First-principles data

thallium lithium iron fluoride Tl2LiFeF6 (space group P-3m1, #164) | GGA-PBE | maximum site-projected spin moment 3.895 Bohr magnetons
NaFeAsO4 (space group Pnma) | LDA (remark: not the ground state) | maximum site-projected spin moment 3.559 Bohr magnetons
bismuth vanadium sulfide BiVS4 (space group P2/m, #10), +3% equibiaxial strain in (100), other strain components zero | LDA (remark: doubtful) | maximum site-projected spin moment 0.146 Bohr magnetons
iron manganese vanadium oxide Fe2Mn3V4O18 (space group P-1, #2) | PBE+U | maximum site-projected spin moment 4.200 Bohr magnetons
MnHgSe2 (space group Cm), +3% uniaxial strain along [001], other dimensions held | GGA-PBE | maximum site-projected spin moment 4.149 Bohr magnetons | ΔE vs. the undeformed cell 5.130 meV per atom | uniaxial stress σ (positive in tension) 1.972 GPa
FeRbAsO4 (space group Pna21, #33) | r²SCAN | maximum site-projected spin moment 3.590 Bohr magnetons
cesium nickel zirconium fluoride CsNiZrF7 (space group Cmcm, #63) | PBE+U | maximum site-projected spin moment 1.860 Bohr magnetons
Lu3VO7 (space group C2221) | r²SCAN | maximum site-projected spin moment 0.000 Bohr magnetons